Formula	Symmetry	measured	Theory	Optical birefringence	n
KNbSe2	P-6m2	-	r²SCAN, of the electrons alone, at long wavelengths	1.368	3.368
trigonal As2Li2Th	P-3m1	-	HSE06+D3, of the electrons alone, at long wavelengths	0.482	3.187
orthorhombic vanadium dioxyfluoride	Pnma	-	r²SCAN, of the electrons alone, at long wavelengths	0.422	2.025
triclinic AsFO5Th2	P-1	-	r²SCAN, of the electrons alone, at long wavelengths	0.125	1.912
Rb2CaCl4	I4/mmm	-	r²SCAN, of the electrons alone, at long wavelengths	0.000	1.549
monoclinic BrClIn2Te2	Pm	-	r²SCAN, of the electrons alone, at long wavelengths	0.384	2.363
orthorhombic CO6Po2	Cmc21	-	r²SCAN, of the electrons alone, at long wavelengths	0.079	2.160
orthorhombic AuLi3S2	Ibam	-	r²SCAN, of the electrons alone, at long wavelengths	0.080	2.263
orthorhombic Pd3Se4Tl2	Fmmm	-	r²SCAN, of the electrons alone, at long wavelengths	0.523	3.840
RbBiS2	R-3m	-	r²SCAN, of the electrons alone, at long wavelengths	0.709	2.620
Li3BN2	C2/m	-	r²SCAN, of the electrons alone	0.304	1.906
monoclinic MoO6Sb2	Pc	-	r²SCAN, of the electrons alone, at long wavelengths	0.247	2.410
orthorhombic tin monoxide	Pmn21	SnO (P4/nmm): refractive index 2.78 (at 589 nm)	r²SCAN, of the electrons alone	0.356	2.516
orthorhombic lithium trisilicate	Cmc21	-	r²SCAN, of the electrons alone, at long wavelengths	0.025	1.555
monoclinic Br4In2Zn	P21	-	r²SCAN, of the electrons alone, at long wavelengths	0.132	2.162
monoclinic bismuth triborate	C2	-	HSE06, of the electrons alone, at long wavelengths	0.063	1.582
rhombohedral Cl2FK	R3m	-	HSE06, of the electrons alone, at long wavelengths	0.357	1.472
orthorhombic PdRb2Se2	Immm	-	r²SCAN, of the electrons alone, at long wavelengths	1.002	2.389
rhombohedral Bi2CaK4	R-3m	-	r²SCAN, of the electrons alone	0.006	2.883
RbCl3	P63/mmc	-	r²SCAN, of the electrons alone, at long wavelengths	1.226	2.057
rhombohedral bismuth orthoborate	R-3c	-	HSE06, of the electrons alone, at long wavelengths	0.073	2.079
monoclinic As3Cd2I	C2/c	-	r²SCAN, of the electrons alone, at long wavelengths	0.132	3.187
triclinic Cl7Ge2Li3	P-1	-	r²SCAN, of the electrons alone, at long wavelengths	0.187	1.915
K4Ge(P2S6)2	C2/c	-	r²SCAN, of the electrons alone, at long wavelengths	0.187	2.042
AgAuH2S2	P2/c	-	r²SCAN, of the electrons alone	0.205	2.220
rhombohedral O2ScTl	R-3m	-	r²SCAN, of the electrons alone, at long wavelengths	0.499	2.831
monoclinic Cl6KV	C2/c	-	r²SCAN, of the electrons alone, at long wavelengths	0.221	2.427
orthorhombic rubidium dibromoiodide	Pnma	-	r²SCAN, of the electrons alone, at long wavelengths	0.539	1.977
rhombohedral sodium trifluoroberyllate	R3	-	r²SCAN, of the electrons alone, at long wavelengths	0.003	1.321
delafossite AgTaN2	R-3m	-	r²SCAN, of the electrons alone, at long wavelengths	0.381	3.410
monoclinic ClScTe	C2/m	-	r²SCAN, of the electrons alone, at long wavelengths	0.648	2.451
ZnTe	F-43m	refractive index 2.76 (at 1240 nm, 298 K)	r²SCAN, of the electrons alone, at long wavelengths	0.000	2.798